Computed values

[r2SCAN-D4//ωB97X-D3(BJ)] gas-phase ion-pair formation e⁻ + Te(iPr)F → TeF⁻ + iPr⁺ + e⁻ (remark: not checked against measurements): thermochemical threshold at 0 K = 7.31 eV
[B2GP-PLYP-D3(BJ)//ωB97X-D3(BJ)] gas-phase dissociative ionization e⁻ + MoCp(CO)2 → Mo(CO)2⁺ + Cp + 2 e⁻ (remark: not checked against measurements): thermochemical threshold at 0 K = 11.74 eV
[ωB97M-V//ωB97X-D3(BJ)] GeCl2⁻ formation through loss of neutral H2O in DEA to gaseous GeCl2(OH2) (remark: not checked against measurements): thermochemical threshold at 0 K = -0.87 eV
[r2SCAN-D4//ωB97X-D3(BJ)] the gas-phase ion-pair formation e⁻ + InH2(NH2) → InH2⁺ + NH2⁻ + e⁻ (remark: not checked against measurements): thermochemical threshold at 0 K = 9.34 eV
[PBE0-D3(BJ)//ωB97X-D3(BJ)] gas-phase dissociative electron attachment e⁻ + MoOCl(NEt2) → MoCl(NEt2) + O⁻ (remark: not checked against measurements; a ground state's spin is unsure): thermochemical threshold at 0 K = 4.95 eV
[B2GP-PLYP-D3(BJ)//ωB97X-D3(BJ)] gas-phase negative ion formation via e⁻ + CHBr3 → CHBr2 + Br⁻ (remark: not checked against measurements): thermochemical threshold at 0 K = -0.73 eV
[ωB97M-V//ωB97X-D3(BJ)] the gas-phase dissociative electron attachment e⁻ + SiH2(NMe3) → SiH(NMe3)⁻ (as loosely held pieces) + H (remark: not checked against measurements; a ground state's spin is unsure): thermochemical threshold at 0 K = 3.36 eV
[B2GP-PLYP-D3(BJ)//ωB97X-D3(BJ)] the gas-phase ion-pair formation e⁻ + SiCpMe3 → SiCpMe2⁺ + CH3⁻ + e⁻ (remark: not checked against measurements): thermochemical threshold at 0 K = 9.36 eV
[r2SCAN-D4//ωB97X-D3(BJ)] gas-phase ion-pair formation e⁻ + TiCl3(OtBu) → TiCl3⁻ + OtBu⁺ (rearranged) + e⁻ (remark: not checked against measurements): thermochemical threshold at 0 K = 8.46 eV
[ωB97M-V//ωB97X-D3(BJ)] the gas-phase dissociative ionization e⁻ + NEt3 → NEt2⁺ (rearranged) + C2H5 + 2 e⁻, parent molecule: triethylamine: thermochemical threshold at 0 K = 8.22 eV
[PBE0-D3(BJ)//ωB97X-D3(BJ)] the gas-phase dissociative ionization e⁻ + GeH2(iBu) → GeH2 + iBu⁺ (rearranged) + 2 e⁻ (remark: not checked against measurements): thermochemical threshold at 0 K = 8.55 eV
[r2SCAN-D4//ωB97X-D3(BJ)] the gas-phase dissociative electron attachment e⁻ + SnMe2I2 → SnMe2I⁻ + I (remark: not checked against measurements): thermochemical threshold at 0 K = 0.39 eV
[ωB97M-V//ωB97X-D3(BJ)] the gas-phase dissociative ionization e⁻ + GaMe(nBu) → Ga(nBu)⁺ + CH3 + 2 e⁻ (remark: not checked against measurements): thermochemical threshold at 0 K = 8.63 eV
[ωB97M-V//ωB97X-D3(BJ)] the gas-phase dissociative ionization e⁻ + Rh(chd) → Rh + chd⁺ + 2 e⁻, chd: 1,3-cyclohexadiene (remark: not checked against measurements; unsure, as CCSD(T) disagrees; a ground state's spin is unsure; an atom's spin-orbit lowering may be too small): thermochemical threshold at 0 K = 9.92 eV
[B2GP-PLYP-D3(BJ)//ωB97X-D3(BJ)] the gas-phase ion-pair formation e⁻ + BF(OH2) → B(OH2)⁺ + F⁻ + e⁻ (remark: not checked against measurements; the neutral has a lower form): thermochemical threshold at 0 K = 10.49 eV
[CCSD(T)//ωB97X-D3(BJ)] Br⁻ formation from gaseous MoO2Br2 by electron-induced ion-pair dissociation, leaving MoO2Br⁺ (remark: not checked against measurements; some of this molecule's thresholds have a large triples correction): thermochemical threshold at 0 K = 9.47 eV
[PBE0-D3(BJ)//ωB97X-D3(BJ)] reaction InF3(py)(g) + e⁻ → InF2(py)(g) + F⁻(g), py: pyridine (remark: not checked against measurements): thermochemical threshold at 0 K = 1.44 eV
[r2SCAN-D4//ωB97X-D3(BJ)] the gas-phase ion-pair formation e⁻ + SO2Cl → SO2⁺ + Cl⁻ + e⁻ (remark: not checked against measurements): thermochemical threshold at 0 K = 9.33 eV
[ωB97M-V//ωB97X-D3(BJ)] the gas-phase dissociative ionization e⁻ + GaH(NMe2)2 → GaH(NMe2)⁺ + NMe2 + 2 e⁻ (remark: not checked against measurements): thermochemical threshold at 0 K = 9.72 eV
[PBE0-D3(BJ)//ωB97X-D3(BJ)] gas-phase EI fragmentation CF3SH + e⁻ → [CF2SH]⁺ + F + 2e⁻, parent molecule: trifluoromethanethiol (remark: not checked against measurements): thermochemical threshold at 0 K = 12.66 eV
[CCSD(T)//ωB97X-D3(BJ)] F⁻ formation from gaseous SbF2Br by electron-induced ion-pair dissociation, leaving SbFBr⁺ (remark: not checked against measurements): thermochemical threshold at 0 K = 9.76 eV
[B2GP-PLYP-D3(BJ)//ωB97X-D3(BJ)] the gas-phase dissociative ionization e⁻ + SnMe3(tBu) → SnMe3 + tBu⁺ + 2 e⁻ (remark: not checked against measurements): thermochemical threshold at 0 K = 9.32 eV
[PBE0-D3(BJ)//ωB97X-D3(BJ)] the gas-phase dissociative ionization e⁻ + BiBr3 → BiBr2⁺ + Br + 2 e⁻ (remark: not checked against measurements): thermochemical threshold at 0 K = 10.66 eV
[ωB97M-V//ωB97X-D3(BJ)] gas-phase dissociative electron attachment e⁻ + BH(NMe2)2 → BH(NMe2)⁻ + NMe2 (remark: not checked against measurements): thermochemical threshold at 0 K = 4.90 eV
[PBE0-D3(BJ)//ωB97X-D3(BJ)] Cl⁻ formation from gaseous MoOCl(OH) by electron-induced ion-pair dissociation, leaving MoO(OH)⁺ (remark: not checked against measurements): thermochemical threshold at 0 K = 8.76 eV
[CCSD(T)//ωB97X-D3(BJ)] the gas-phase dissociative ionization e⁻ + Ru(CO)2(N2) → Ru(CO)(N2)⁺ + CO + 2 e⁻ (remark: not checked against measurements; a large triples correction): thermochemical threshold at 0 K = 9.26 eV
[ωB97M-V//ωB97X-D3(BJ)] gas-phase EI fragmentation LuI2 + e⁻ → [LuI]⁺ + I + 2e⁻ (remark: not checked against measurements): thermochemical threshold at 0 K = 10.03 eV
[ωB97M-V//ωB97X-D3(BJ)] dissociative electron ionisation of an isolated OsH molecule into Os⁺, neutral H and 2 outgoing electrons (remark: not checked against measurements): thermochemical threshold at 0 K = 11.13 eV
[B2GP-PLYP-D3(BJ)//ωB97X-D3(BJ)] the gas-phase dissociative ionization e⁻ + BH(OtBu) → B(OtBu) + H⁺ + 2 e⁻ (remark: not checked against measurements): thermochemical threshold at 0 K = 15.91 eV
[B2GP-PLYP-D3(BJ)//ωB97X-D3(BJ)] the gas-phase dissociative ionization e⁻ + SnCl3(OAc) → SnCl3⁺ + OAc + 2 e⁻ (remark: not checked against measurements): thermochemical threshold at 0 K = 12.27 eV
[ωB97M-V//ωB97X-D3(BJ)] gas-phase EI fragmentation pathway WSF4 + e⁻ → WF4 + S⁺ + 2e⁻ (remark: not checked against measurements): thermochemical threshold at 0 K = 15.01 eV
[r2SCAN-D4//ωB97X-D3(BJ)] H⁻ formation from gaseous InH(NH2)2 by electron-induced ion-pair dissociation, leaving In(NH2)2⁺ (remark: not checked against measurements): thermochemical threshold at 0 K = 8.96 eV